| Crystal | Symmetry | Case | Functional | Remark | Workfunction [eV] |
|---|---|---|---|---|---|
| CuP4 | P21/c | (010) surface, 9.7 Å film | LDA | - | 5.19 |
| Sc₃Pt₃CuGe₂(101̄0) surface | P6̄2m | 22.7 Å thick layer | HISS | - | 4.00 |
| W5As4 | - | (110) film, about 14 Å thick, with Bi for the outermost As | mBEEF | - | 4.10 |
| Hf3Nb2C3N2 | - | (110) film, about 9 Å thick (on the ordered crystal's own axes), with B for the outermost C | HSE06 | - | 3.83 |
| PdNiSn(100) surface | P2₁/m | 7.7 Å thick layer | LDA | - | 4.73 |
| FeAuZn(110) surface | P4/nmm | 8.3 Å thick layer | HSE06 | - | 4.66 |
| CuSn₂(311) surface | Fm3̄m | 9.6 Å thick layer | LDA | - | 4.39 |
| Pd₈Ga₂Ge(001) surface | Immm | 11.4 Å thick layer | HSE06 | - | 4.73 |
| MoSi2-type OsAl₂(001) surface | - | 4.1 Å thick layer | mTASK | doubtful | 3.06 |
| Zr₂C | - | (001) slab, around 9 Å in thickness | vdW-DF3-opt1 | - | 3.71 |
| TaMoS₄ | Pc | two-dimensional (2D) nanosheet, layer count 1 | HSE06+D3(BJ) | - | 6.23 |
| Sc₃CoCu₂(010) surface | Cmmm | 6.7 Å thick layer | PBEsol | - | 3.61 |